compound & space group & functional & remark & specific surface energy [J m⁻²] \\
\hline
(010)-oriented NaScTi15O32 surface & Pmm2, no. 25 & r²SCAN & perhaps lowered by a distortion & 0.42 \\